[HSE06 on r²SCAN geometries] a-InGaZnO4 (low density, 5.24 g/cc), Ga atom (with a share of the trapped electrons; neighbours O at 1.87, 1.87 and 1.93 Å; nearest metal Zn at 2.32 Å; 3.42 Å from the defect) at an O vacancy holding one H (charge -1; as H on metal; the missing O was bonded to 1 In and 2 Zn; nearest metals Zn at 1.9 Å, In at 2.4 Å, Zn at 2.8 Å, Ga at 3.2 Å and Ga at 3.4 Å) (remark: such values missed their lab check; a learned potential made the glass; metals trap two of the electrons, and in HSE06 such forms are almost never as stable as charge +1): quadrupole interaction constant C_Q of the ⁷¹Ga nucleus = -23.4 MHz, EFG asymmetry parameter η = 0.79
[PBEsol ΔSCF on r²SCAN+rVV10 geometries] clean (110) surface of molybdenum, surface Mo atom (bonded to 10 Mo, and to N of the adsorbate; 0.1 Å above the adsorbate-free surface's top heavy atom) beside intact adsorbed aniline, θ = 0.89 nm⁻² (remark: its lab check passed, but had no case like this): Mo 3d5/2 core-electron binding energy (CEBE) from E_F on a scale anchored to one measured line = 227.84 eV, Mo 3d5/2 core-level shift with respect to the substrate line = -0.05 eV
[r²SCAN+rVV10] Ge-doped polar orthorhombic Hf0.5Zr0.5O2 (Pca2₁) with Ge on 9.38% of cation sites, zero stress, one Zr15Hf14Ge3O64 special quasirandom structure (SQS): average Born effective charge of Ge = 4.42 e, average Born effective charge of Hf = 5.24 e, average Born effective charge of Zr = 5.30 e, average Born effective charge of O = -2.60 e
[scalar-relativistic Hartree-Fock] H–In pair (neutral atoms, isolated), pair energy minus the sum of the isolated-atom energies, lowest state found (remark: not checked against measurements): potential energy of interaction with the atoms 1.2 Å apart = 2.813 eV, potential energy of interaction with the atoms 1.3 Å apart = 0.956 eV, potential energy of interaction with the atoms 1.4 Å apart = -0.258 eV
[RPA+rSE@PBEsol//r²SCAN+rVV10] DMAC (AlMe2Cl) on bare MgO(100), coverage 0.71 × 10¹⁴ cm⁻², molecular state (remark: not checked against measurements; counts from the monomer, though the vapour can be largely dimers): E_ad (negative values indicate attraction to the surface) = -2.13 eV
[r²SCAN+rVV10] freestanding nanosheet of polar Pmn2_1-phase HfO2 with (101) faces and 5 cation layers, planes indexed in a 3.4 Å × 5.1 Å × 3.8 Å cell, no surface passivation, +/− faces refer to the polarization as cleaved (remark: not checked against measurements; the film left that phase as it relaxed, and what it became depends on the search): mean d(M–O_2c) at the P⁻ surface = 2.01 Å, average Bader charge of O bonded to 2 cations at the negative polar face = -1.27 e, mean d(M–O_3c) at the P⁻ surface = 2.08 Å, average Bader charge of O bonded to 3 cations at the negative polar face = -1.31 e
[optB88-vdW//rev-vdW-DF2] reaction CoH(PF3)4(g) + Al(C2H5)3(g) → CoAl(s) + 4 PF3(g) + 3 C2H4(g) + 2 H2(g) (remark: this method missed its lab check, putting depositions too far uphill): electronic energy change of the reaction, ΔE = 3.56 eV, ΔG at 200 °C with each gas at 1 bar = -1.85 eV, ΔG at 300 °C with each gas at 1 bar = -2.83 eV, ΔG at 400 °C with each gas at 1 bar = -3.79 eV
[ωB97X-D3(BJ)] gas-phase ligand exchange Ni(EtCp)2 + AlH3 → NiH(EtCp) + AlH2(EtCp): Ni–H internuclear separation for the new bond in the first-listed product = 1.54 Å, Mayer's bond order for the new nickel-hydrogen bond in the first-listed product = 0.95, q_Hirshfeld(Ni) in product 1 = 0.20 e, new Al–C bond length in the second product = 2.22 Å, MBO(Al–C) for the new bond in the second product = 1.87, Hirshfeld charge at the Al center of the second product = 0.39 e
[RPBE on rescaled r²SCAN geometries] iridium [Fm-3m, #225], Al_Ir-C_i pair, 108-site cell, d_pair = 4.33 Å, 1 host neighbor in common, CN(C–Ir) = 6 (remark: not checked against measurements; the interaction reaches far, so further shells and periodic images may matter): binding energy (positive for attraction) = 0.066 eV
[LC-ωPBE-D3(BJ)/SMD//B3LYP-D4 with no outer waters and a literature proton hydration energy] the aqueous equilibrium [SbCl(OH)5]⁻ + Cl⁻ + H⁺ ⇌ [SbCl2(OH)4]⁻ + H2O (remark: not checked against measurements, and ωB97M-V/SMD's mean absolute error on binding constants is 8.1 log units): log_10 K (25 °C) = 7.8
[r²SCAN+rVV10] amorphous SiBCN with 8 at.% H (Si28B24N54C8H10 model), reaction B-C + H2 → B-H + H-C of one molecule with one B-C bond, at one 1.61 Å bond picked as typical, with the attacked B bonded to 2 N and 1 C, and the leaving C to 1 B and 3 Si at angles of 102°, 110° and 132° to the bond, at the transition state (remark: the glass is a bond-switching model; other bonds change too): Bader charge on B at the site of attack = 2.15 e, atoms-in-molecules (AIM) net charge of the leaving carbon = -2.44 e, partial charge (Bader) on the attacking H of the molecule = -0.32 e, Bader charge on the transferred H atom = 0.04 e
[LAK on r²SCAN geometries] amorphous In-Zn-O with In:Zn = 5:1, In atom (bonded to 6 O; 2.63 Å from the defect) at interstitial H (charge +1; as a hydroxyl; nearest metals In at 2.4 Å, In at 2.5 Å, In at 2.6 Å, In at 2.8 Å and In at 3.3 Å) (remark: such values missed their lab check, which had only other elements; a learned potential made the glass): C_Q(¹¹⁵In) = 294 MHz
[optB88-vdW//r²SCAN+rVV10] amorphous Si3N4 surface with 4.3 NH2 nm⁻² and 4.3 NH nm⁻², reaction [C2H3O2]* + Hf(MeCp)2Me(OMe) → Me* + [C2H3O2]Hf(MeCp)2(OMe) (Hf(MeCp)2Me(OMe) = methoxo(methyl)bis(methylcyclopentadienyl)hafnium) at a full inhibitor layer of acetic acid (bound by AcOH + NH2* → C2H3O2* + NH3; 4.3 per nm²), 1.16 nm² surface unit cell (remark: not checked against measurements; an unconfirmed saddle; its edge-sharing tetrahedra may be unusually reactive; one patch of a glass that a learned potential made; the slab has a lower form): saddle-point energy relative to the isolated reactants = 1.83 eV, surface reaction barrier starting from the adsorbed state = 2.94 eV
[RPBE//r²SCAN+rVV10] Si(111), with one H on each top Si atom, etch step (*Si)GeH(OH)2 + HF(g) + H2O(g) → *SiH + GeHF(OH)2(g) + H2O(g) (HF breaking the last Ge-Si back bond, with H2O as the proton's relay), 1.15 nm² cell (remark: not checked against measurements): E(slab with both reactants co-adsorbed) − E(slab) − ΣE(isolated molecules) = -0.61 eV, net energy change from isolated reactants to isolated products = -0.53 eV, energy change on forming the adsorbed products from the separated reactants = -0.51 eV, energy change on desorption of both gaseous product molecules = -0.01 eV
[ωB97M-V//ωB97X-D3(BJ)] gas-phase dissociation B(OEt)⁻ (in loosely held pieces) → B + OEt⁻ (remark: not checked against measurements): dissociation energy D_0 = 5.53 eV
[optB88-vdW//r²SCAN+rVV10] bare ruthenium(0001), reaction Ru(chd)(CO)3 → C9H7O3Ru* + H* (by C-H scission; Ru(chd)(CO)3 = tricarbonyl(1,3-cyclohexadiene)ruthenium) at a full inhibitor layer of butanal (bound by butanal → C4H7O* + ½ H2; 3.8 per nm²), less one molecule per cell,, 1.57 nm² surface unit cell (remark: not checked against measurements; the inhibitors move aside, over an unknown barrier): reaction energy with the products still adsorbed, referenced to the separated reactants = -1.44 eV
[PBEsol] NbAu2 [P6/mmm, #191] (remark: not checked against measurements; the lattice has imaginary phonons at 295 K in one or more functionals): square of the intraband plasma energy along the a axis = 9.54 eV², cc component of the squared intraband plasma frequency, (ħω_p,cc)² = 47.4 eV²
[RPBE] C11b MoSi2(110) / 4 atomic planes of hcp Ti(0001) / C11b MoSi2(110) junction, bottom-to-top order, 3:7:3 commensurate interface supercell (surface cells per layer), max. strain 0.6%, layer-to-layer twist of close-packed rows 19°, then 19° (remark: the same calculation in r2SCAN missed its lab check; an idealized interface): Dupré work of adhesion W_A between Ti and the MoSi2 on top of it = 3.55 J/m2
[CCSD(T)//ωB97X-D3(BJ)] gas-phase ion-pair formation e⁻ + Bi(NMe2)2 → Bi(NMe2)⁺ + NMe2⁻ + e⁻ (remark: not checked against measurements; spin-contaminated): thermodynamic energy threshold E_thr at 0 K = 7.73 eV
[HSE06 on r²SCAN geometries] amorphous In-Ga oxide (In:Ga = 3:1), O atom (bonded to 1 In and 2 Ga; 3.73 Å from the defect) at interstitial H (charge -1; as a hydroxyl; nearest metals In at 2.6 Å, In at 2.6 Å, In at 2.7 Å, Ga at 2.8 Å and Ga at 2.9 Å) (remark: such values missed their lab check; a learned potential made the glass; it may ionize in a larger cell; metals trap two of the electrons, and in HSE06 such forms are almost never as stable as charge +1): ¹⁷O NMR quadrupolar coupling parameter C_Q = 6.17 MHz
[RPBE//rev-vdW-DF2] cleavage of Pt(CH3)2* into Pt(CH3)* and CH3* on PtSi(011) terminated by Si (axis convention b < a < c) (remark: a pose with a barely broken bond is lower; the barrier may be too low, as DFT didn't follow the whole path; an earlier saddle may be higher; the top lies below the separated reactants or products): activation energy from the adsorbed reactant = -0.03 eV
[optB88-vdW//rev-vdW-DF2] the reaction cyclo[CH(Si)CHCHCHCH]* → (Cp)* + Si* on Co/Si-terminated CoSi(100) (remark: not checked against measurements): ΔE of reaction with adsorbates at infinite separation = -0.04 eV
[r²SCAN+rVV10] a-Si:H (10% H, H12Si108 cell), reaction Si-H + H2 → Si-H + H2 of one molecule with one Si-H bond, at one 1.5 Å bond picked for a low product, with the attacked Si bonded to 1 H and 3 Si, and the leaving H to 1 Si (remark: a learned potential made the glass; some cells of the glass have a lower form; an exchange, so it measures only a rearrangement of the glass; counted from a lower form of the glass): zero-point contribution to the reaction energy (referenced to the isolated molecule and the empty glass, by-product in the gas phase) = 0.00 eV
[HSE06-D3(BJ)//r²SCAN+rVV10] wz-CoO(0001) with 5.7 bridging OH nm⁻², as a model of the native oxide on cobalt, HfCl4 adsorbed on a full inhibitor layer of aniline (bound by aniline + OH* → C6H6N* + H2O; 3.6 per nm²), less one molecule per cell,, 1.40 nm² surface unit cell (remark: not checked against measurements; includes a rearrangement of the surface): E_ads of the molecule (negative = bound) = -2.94 eV